Calculated properties

Within revPBE, P substituting for Se in Tl3VSe4 [I-43m] (12.5% P) (remark: doubtful: the moment doesn't fit the electron count, so bands are partly filled on this k-mesh) is found to have a cell spin magnetic moment of 0.890 Bohr magnetons and a largest single-site spin moment (m$_{max}$) of 0.324 Bohr magnetons.
Within r2SCAN, Pt2HgTe3 [P-3m1] is found to have a V/N of 25.4 Å³/atom.
Within PET-OMat-S (machine-learned potential), N substituting for C (site 4 of 4) in SnSi5C4Ge2 [P3m1] (1 in 12) is found to have a substitution energy E$_{sub}$ of 0.01 eV.
Within r²SCAN+D3(BJ), O4 S3 Se1 Th4 [No. 107] is found to have an average electron effective mass of 0.50 mₑ.
SnPtS2Se2 [P3m1] was studied in r²SCAN+D3(BJ), where its a-axis length equals 3.679 angstrom and its lattice parameter c equals 23.10 angstrom.
Within PBEsol, ordered Hg$_{0.2}$Mg$_{0.8}$Te(100) surface [No. 82] (20.4 Å thick film) is found to have a theoretical minimum direct band gap of 1.545 eV.
Within PET-MAD-S 1.6 (machine-learned potential), Ga5 W2(100) surface [No. 127] (13.6 Å thick film) is found to have a surface formation energy of 1.68 J/m2.
Within PBEsol, the neutral lithium interstitial in zinc-blende aluminum nitride (simulation box of 32 atoms) (remark: doubtful) is found to have a cell spin magnetic moment of 0.115 Bohr magnetons and a largest single-site spin moment (m$_{max}$) of 0.001 Bohr magnetons.
Mo2 Nb2 W1(010) surface [No. 42] (6.8 Å thick film) was studied in PBE, where its mean nearest-neighbour (NN) spacing equals 2.730 angstrom, its extent of the slab's atomic coordinates along the surface normal equals 4.632 angstrom and its minimum distance between any two atoms equals 2.683 angstrom.
Within PBEsol, Mn1 Zn1(110) surface [No. 221] (8.3 Å thick film) is found to have a surface formation energy of 1.86 J/m2.
A neutral missing manganese atom in B2 NiMn (simulation box of 32 atoms) was studied in PBE, where its mean outward NN displacement Δr around the defect equals -0.014 angstrom and its largest atomic shift in the host crystal equals 0.027 angstrom.
Within BLYP, Hf1 N1 Ti1(100) surface [No. 31] (6.3 Å thick film) (remark: doubtful: it includes the strain energy of another functional's geometry) is found to have a surface formation energy of 2.02 J/m2.